Simulation summary

Q: What does r2SCAN+SOC give for monoclinic Y5Se5S2 (C2/m)?
A: The density of states within about 0.4 eV of the Fermi level is 0.185 states/eV per atom.

Q: What does r2SCAN+SOC give for orthorhombic MgPd2 (Pnma)?
A: The density of states within about 0.4 eV of the Fermi level is 0.320 states/eV per atom.

Q: What does PBEsol give for a neutral Zr vacancy (site 4 of 4) in Zr8Ga4CN3 (P-3m1) (48-atom cell)?
A: The density of states within about 0.4 eV of the Fermi level is 0.372 states/eV per atom.

Q: What does HSE12s give for MnRh3Ga2 (P2/m)?
A: The density of states within about 0.4 eV of the Fermi level is 0.163 states/eV per atom, the spin polarisation near the Fermi level is -3.32 % and the largest spin moment on one atom is 4.394 μB.

Task: estimate the PBEsol result for a neutral Ta-on-Ru antisite (Ta_Ru) in orthorhombic Ta2Ru (Cmcm) (36-atom cell).
Answer: density of states within about 0.4 eV of the Fermi level 0.692 states/eV per atom

Task: estimate the r2SCAN result for Mg substituting for Li in LiNi2P2 (I4/mmm) (1 in 5).
Answer: density of states within about 0.4 eV of the Fermi level 0.484 states/eV per atom

Q: What does r2SCAN+SOC give for Bi substituting for Si in FeSi (Pm-3m) (1 in 16) (remark: doubtful: the average over energy may be far from the value at the Fermi level itself, and can even change the other way)?
A: The density of states within about 0.4 eV of the Fermi level is 0.647 states/eV per atom.

Q: What does HSE12s give for a neutral Al-on-Y antisite (Al_Y) (next to 1 Al and 7 Zn) in orthorhombic Y6Zn5Al (Cmmm) (36-atom cell)?
A: The density of states within about 0.4 eV of the Fermi level is 0.594 states/eV per atom.

Q: What does MS-PBEl give for vanadium-site Ti (Ti_V) (next to 3 Ge and 7 Si) in orthorhombic V2Mo2Ge3Si5 (Amm2) (1 in 6)?
A: The density of states within about 0.4 eV of the Fermi level is 0.346 states/eV per atom.

Task: estimate the r2SCAN+SOC result for cubic PdZn7 (Fm-3m).
Answer: density of states within about 0.4 eV of the Fermi level 0.235 states/eV per atom

Task: estimate the LDA result for trigonal Ta2WMoSe8 (P3m1).
Answer: density of states within about 0.4 eV of the Fermi level 0.363 states/eV per atom

Task: estimate the r2SCAN result for HfNb2C3 (P-3m1).
Answer: density of states within about 0.4 eV of the Fermi level 0.289 states/eV per atom

Q: What does HSE06 give for Zr substituting for Ta (site 3 of 3) in Ta3NbMo4 (P4/mmm) (1 in 12)?
A: The density of states within about 0.4 eV of the Fermi level is 0.661 states/eV per atom.

Q: What does PBEsol give for Nb substituting for Hf in ScHfRuCo (P4mm) (1 in 8)?
A: The density of states within about 0.4 eV of the Fermi level is 0.495 states/eV per atom, the net spin moment of the cell is 0.000 μB and the largest spin moment on one atom is 0.000 μB.

Q: What does PBEsol give for a neutral Hf-on-Re antisite (next to 6 Hf and 6 Re) in Hf9Re4O3 (P63/mmc) (32-atom cell)?
A: The density of states within about 0.4 eV of the Fermi level is 0.581 states/eV per atom.

Q: What does HISS give for Al substituting for Si in Ti3SiN2 (P63/mmc) (1 in 8)?
A: The density of states within about 0.4 eV of the Fermi level is 0.250 states/eV per atom.

Task: estimate the r2SCAN+rVV10+SOC result for C substituting for N (next to 6 Ta) in Ta2MoN3 (P-6m2) (1 in 12).
Answer: density of states within about 0.4 eV of the Fermi level 0.269 states/eV per atom

Task: estimate the PBEsol result for N-site B (B_N) in epsilon-tricobalt nitride (1 in 6).
Answer: density of states within about 0.4 eV of the Fermi level 1.261 states/eV per atom, spin polarisation near the Fermi level -45.69 %, net spin moment of the cell 15.67 μB and largest spin moment on one atom 0.994 μB

Q: What does r2SCAN+rVV10 give for Cu substituting for Co in CoNb3S6 (P6322) (1 in 4)?
A: The density of states within about 0.4 eV of the Fermi level is 0.421 states/eV per atom.

Task: estimate the PBEsol result for tetragonal Ru4Co4Cu8Al15Cd (I4mm).
Answer: density of states within about 0.4 eV of the Fermi level 0.352 states/eV per atom, spin polarisation near the Fermi level 0.16 % and largest spin moment on one atom 0.048 μB

Task: estimate the PBEsol result for a neutral Ru-on-W antisite in W2Ru5Ir (I4/mmm) (32-atom cell).
Answer: density of states within about 0.4 eV of the Fermi level 0.843 states/eV per atom

Q: What does r2SCAN+SOC give for Sn-site Ga (Ga_Sn) (site 1 of 3) in orthorhombic AuSn4Sb3 (Pmn2_1) (1 in 16)?
A: The density of states within about 0.4 eV of the Fermi level is 0.190 states/eV per atom.

Q: What does AM05 give for orthorhombic CoNiSnSb (Pmma)?
A: The density of states within about 0.4 eV of the Fermi level is 0.694 states/eV per atom.

Task: estimate the PBEsol+U result for rhombohedral SrPuO4 (R-3m) (remark: doubtful).
Answer: density of states within about 0.4 eV of the Fermi level 0.249 states/eV per atom and spin polarisation near the Fermi level 94.09 %

Task: estimate the PBEsol result for monoclinic La4AsPSe2 (C2).
Answer: density of states within about 0.4 eV of the Fermi level 0.411 states/eV per atom and energy of mixing from La2AsSe and La2PSe in the C2/c structure 1.846 meV/atom

Task: estimate the HISS result for Ta-site Zr (Zr_Ta) in tetragonal TaPd (P4/nmm) (1 in 16).
Answer: density of states within about 0.4 eV of the Fermi level 0.338 states/eV per atom

Q: What does r2SCAN+SOC give for Ta-site Hf (Hf_Ta) in orthorhombic TaIrSi (Pnma) (1 in 8)?
A: The density of states within about 0.4 eV of the Fermi level is 0.314 states/eV per atom.

Task: estimate the HSE06 result for In-site Hg (Hg_In) (5-fold site) in triclinic Sr3In7Ga4 (P-1) (1 in 14).
Answer: density of states within about 0.4 eV of the Fermi level 0.323 states/eV per atom

Task: estimate the WC result for cubic Ti3Mo (Fm-3m).
Answer: density of states within about 0.4 eV of the Fermi level 1.785 states/eV per atom, spin polarisation near the Fermi level 5.48 % and largest spin moment on one atom 0.604 μB

Q: What does HSE06 give for Sn-site Sb (Sb_Sn) in monoclinic Nb5Sn (C2/m) (1 in 4)?
A: The density of states within about 0.4 eV of the Fermi level is 0.622 states/eV per atom.

Q: What does LDA give for Ni substituting for Pt in Sr2PtPd3 (R-3m) (1 in 4)?
A: The density of states within about 0.4 eV of the Fermi level is 0.523 states/eV per atom.

Q: What does r2SCAN give for monoclinic LuScV3O8 (Cm)?
A: The density of states within about 0.4 eV of the Fermi level is 0.266 states/eV per atom, the spin polarisation near the Fermi level is 99.83 % and the largest spin moment on one atom is 1.673 μB.